DFT results

According to GFN1-xTB (tight binding), a Sb atom occupying a Pt lattice site (next to 2 S and 4 Se) in ordered PtS0.5Se1.5 (Pm) (1/8 substitution) has a density of electronic states g(E) within roughly 0.4 eV on either side of the Fermi level of 0.310 states/eV per atom. At the SCAN level, rock-salt ZrN (Fm-3m) shows a density of electronic states g(E) within roughly 0.4 eV on either side of the Fermi level of 0.304 states/eV per atom.